solid TiO₂ in I41/amd, etch reaction TiO2(s) + 4 CH3OH(g) → Ti(OCH3)4(g) + 2 H2O(g) | r²SCAN+rVV10 | overall reaction energy per atom removed 0.91 eV
surface-fluorinated monoclinic HfO₂(-111) (F coverage: 18.3 atoms/nm²), reaction Hf* + 4 F* + HCl(g) → Hf vacancy + HfF3Cl(g) + HF(g) at a top Hf atom (originally bonded to already come out onto the surface, 6.3 Å from its site, and has 6 F), restructured surface, 1.31 nm² supercell | ωB97M-V//r²SCAN+rVV10 (remark: r2SCAN+rVV10 missed its lab check on which materials etch; the surface has many rebuilt forms, and lower ones may exist; the surface is metastable, as it has a lower form) | overall reaction energy per atom removed 3.12 eV
amorphous AlF3, reaction Al* + 3 F* + HBr(g) → Al vacancy + AlF2Br(g) + HF(g) at a top Al atom (originally bonded to 5 F), 1.39 nm² cell | rev-vdW-DF2//r²SCAN+rVV10 (remark: r2SCAN+rVV10 missed its lab check on which materials etch; one site of one small amorphous model) | overall reaction energy per atom removed 3.93 eV
InF3(01-12), reaction In* + 3 F* + HCl(g) → In vacancy + InF2Cl(g) + HF(g) at a top In atom (originally bonded to 6 F), 1.17 nm² cell | HSE06-D3(BJ)//r²SCAN+rVV10 (remark: r2SCAN+rVV10 missed its lab check on which materials etch) | overall reaction energy per atom removed 4.14 eV
LaF₃ (0001), reaction La* + 3 F* + HBr(g) → La vacancy + LaF2Br(g) + HF(g) at a top La atom (originally bonded to 9 F), lateral cell area of 1.33 nm² | ωB97M-V//r²SCAN+rVV10 (remark: r2SCAN+rVV10 missed its lab check on which materials etch) | overall reaction energy per atom removed 6.41 eV
ScF₃(100) at its fivefold site, reaction Sc* + 3 F* + Hacac(g) → Sc vacancy + ScF2(acac)(g) + HF(g) at a top Sc atom (originally bonded to 5 F), lateral cell area of 1.62 nm² | rev-vdW-DF2//r²SCAN+rVV10 (remark: r2SCAN+rVV10 missed its lab check on which materials etch; the vacancy's form may be peculiar to r2SCAN+rVV10) | overall reaction energy per atom removed 4.23 eV
fluorinated w-ZnO(10-10) (11.9 F/nm²), reaction Zn* + 2 F* + PMe3(g) → Zn vacancy + ZnF2(PMe3)(g) at a top Zn atom (originally bonded to 4 F and 1 O), lateral cell area of 1.34 nm² | RPBE//r²SCAN+rVV10 (remark: not checked against measurements; the surface is metastable, as it has a lower form) | overall reaction energy per atom removed 0.69 eV
solid NiCl₂ in R-3m, etch reaction NiCl2(s) + HCOOH(g) → NiCl(HCOO)(g) + HCl(g) | r²SCAN+rVV10 | overall reaction energy per atom removed 2.84 eV
ZnF₂ (110), reaction Zn* + 2 F* + 2 SiBr4(g) → Zn vacancy + ZnBr2(g) + 2 SiFBr3(g) at a top Zn atom (originally bonded to 5 F), lateral cell area of 1.65 nm² | HSE06-D3(BJ)//r²SCAN+rVV10 (remark: r2SCAN+rVV10 missed its lab check on which materials etch) | overall reaction energy per atom removed 0.95 eV
amorphous form of HfF₄, reaction Hf* + 4 F* + 2 Si(CH3)3(OCH3)(g) → Hf vacancy + HfF2(OCH3)2(g) + 2 SiF(CH3)3(g) at a top Hf atom (originally bonded to 6 F), lateral cell area of 1.39 nm² | HSE06-D3(BJ)//r²SCAN+rVV10 (remark: r2SCAN+rVV10 missed its lab check on which materials etch; one site of one small amorphous model) | overall reaction energy per atom removed 2.42 eV
amorphous Al2O3 with 7.2 F per nm², reaction Al* + 3 F* + 2 PMe3(g) → Al vacancy + AlF3(PMe3)2(g) at a top Al atom (originally bonded to 2 O and 2 F), 1.11 nm² cell | ωB97M-V//r²SCAN+rVV10 (remark: not checked against measurements; one patch of a glass that a learned potential made; the surface is metastable, as it has a lower form) | overall reaction energy per atom removed 1.04 eV
adatom on Ru(0001), reaction Ru* + 2 HCOOH(g) → Ru(HCOO)2(g) + H2(g) at the added Ru atom (originally bonded to 3 Ru), lateral cell area of 1.57 nm² | RPBE//r²SCAN+rVV10 (remark: not checked against measurements; its electronic state is in doubt) | overall reaction energy per atom removed 1.69 eV